Task: estimate the ωB97X-D3(BJ) result for an intermediate of the gas-phase ligand exchange Sc(Me-amd)Cp2 + Si2H6 → ScHCp2 + CH3NC(CH3)N(CH3)SiH2SiH3 (singlet, with both the old and the new bonds; Me-amd: N,N'-dimethylacetamidinate).
Answer: molar entropy at 298 K and 1 bar referenced to the isolated reactants -212.5 J/(mol K), d(Sc–Si) of the additional bond between the reactants 3.16 angstrom, Mayer bond index of the additional Sc–Si bond joining the two reactants 0.21 and Hirshfeld partial charge summed over the first reactant's atoms 0.20 e